Formula  System  Functional  Remark  Average bond length for the stretching mode [Å]
SiO2(101) (α-cristobalite, 4.9 single silanols/nm²)  band of the symmetric Si-C stretch of CH3 bonded to Si (one mode per cell) at the reacting site after the step Hf-O-H* + SiMe3(NMe2) → Hf-O-SiMe3* + HNMe2 (earlier: HfCl4 binds at O-H and loses Cl as HCl, then H2O replaces the grafted group's Cl with OH, releasing HCl (three times)), 1.6 nm² surface cell  PBEsol  another conformer than in r2SCAN+rVV10; the product may have lower forms  1.868
Ru(0001) with hcp-site O at one-quarter-monolayer coverage in a (2×2) arrangement  band of the symmetric W-F stretch of F bonded to Ru and W (one mode per cell) at the reacting site after the step WF6 → WF5* + F*, 1.0 nm² surface cell  rev-vdW-DF2  the product may have lower forms  1.973